Simulation summary

DFT-r2SCAN gives tetragonal LaRhCuP$_2$ in I$\bar{4}$m2 (remark: metallic, and in good metals electrons carry most of the heat) a Pugh's ductility index (B/G) of 1.95, a P-wave velocity V$_P$ of 5.35 km/s, a transverse acoustic velocity of 2.95 km/s, a Debye velocity of 3.29 km/s, a characteristic Debye temperature Θ of 384 K and a minimum lattice thermal conductivity of 0.96 W/(m·K).
r2SCAN+rVV10 gives monoclinic RaP$_3$ in C2/m a CBM effective mass of 0.48 mₑ.
DFT-r2SCAN gives orthorhombic silicon(IV) oxide in Cmcm an electron mass parallel to the c-axis of 0.60 mₑ, a m$_e$*[100] of 0.62 mₑ and a b-axis electron effective mass of 0.64 mₑ. When SiO2 (amorphous) is measured, the electron mass is 0.5 m_e (film, tunnelling effective mass, thermally grown thin oxide, Fowler-Nordheim tunnelling).
DFT-r2SCAN predicts that rhombohedral PdPt$_2$In$_4$ in R$\bar{3}$m has a theoretical band-gap energy (incl. SOC) of 0.00 eV.
DFT-HSE06 predicts that LiAl$_2$(OH)$_6$Br layered double hydroxide has a theoretical band-gap energy (incl. SOC) of 5.77 eV.
DFT-r2SCAN predicts that cubic Mn$_4$C in Pm$\bar{3}$m has a local magnetic moment on C of -0.26 μ_B.
r2SCAN+SOC gives Na5Bi(P2O7)2 in P-1 a valence-band spin splitting of 0.00 meV, a linear spin-splitting coefficient for holes of 0.00 eV Å, an energy separation of the spin-split conduction bands of 0.00 meV and a spin-splitting coefficient α$_{CB}$ of 0.00 eV Å.
r2SCAN+rVV10 predicts that tetragonal Na$_2$Mg$_2$BiAs in P4mm has an average Bader volume per Na atom of 11.1 Å^3, an average Bader volume per Mg atom of 7.3 Å^3, an average Bader volume per Bi atom of 62.3 Å^3 and an average Bader volume per As atom of 54.0 Å^3.
DFT-r2SCAN predicts that tetragonal Y$_2$FeIr$_3$P$_4$ in P$\bar{4}$m2 has a shortest Ir–P bond length of 2.33 Å, a shortest Fe–P bond length of 2.40 Å and a shortest Y–P bond length of 3.05 Å.
r2SCAN+rVV10 gives orthorhombic germanous oxide in Pbcm a hole density-of-states effective mass of 3.0 mₑ, an effective density of states in the valence band at 300 K of 1.3e+20 per cm³ and a valence-band separation E$_{v1}$ − E$_{v2}$ of 0.43 eV.
r2SCAN+U predicts that LiTlNpCl6 in P-31c has an atomic volume of 30.8 Å3/atom.
DFT-r2SCAN gives tetragonal HfCr$_2$Pt$_9$ in P4/mmm a net magnetization of 0.50 μB per atom.
r2SCAN+U predicts that Rb3CuHg2F9 in C2/m has an energy above the ground-state hull of 7 meV per atom, a volumetric mass density of 5.86 g/cm^3 and a ΔE$_f$ with SOC of -2.245 eV/atom.
DFT-r2SCAN gives cubic Sr$_2$Ni$_6$B in Fm$\bar{3}$m a net magnetization of 0.00 μB per atom.
DFT-r2SCAN gives orthorhombic Cu$_2$FeGeS$_4$ in Pmn2$_1$ an average iron spin moment with its induced spin polarisation included of 4 μ_B.
DFT-r2SCAN predicts that Rh3Te2 in Ibam has a resistivity × MFP, worst axis of 19.7 ×10⁻¹⁶ Ω m².